Simulation summary

MgHfV<sub>2</sub>O<sub>6</sub> (space group P1) / r²SCAN+U / K/G: 2.17 / longitudinal elastic wave velocity (v<sub>l</sub>): 7.06 km/s / transverse elastic wave velocity v<sub>t</sub>: 3.77 km/s / average sound velocity: 4.21 km/s / Debye characteristic temperature: 568 K / minimum lattice contribution to the thermal conductivity: 1.7 W/(m·K)
Re<sub>2</sub>TeSe<sub>2</sub>S (space group P-1) / r²SCAN+rVV10 / shortest Re–S distance: 2.33 Å / shortest Re–Se distance: 2.43 Å / shortest Re–Te distance: 2.66 Å
SrCaAu<sub>3</sub> (space group Cmcm) / DFT-r2SCAN / small-sphere absorption in water over the 400–700 nm range: 27 μm²/μm³ / small-sphere absorption in water over the 700–1350 nm range: 11 μm²/μm³
TiCoPdZn (space group P4mm) / DFT-r2SCAN / avg. spin mag. moment per Co (own + induced): 1.01 Bohr magnetons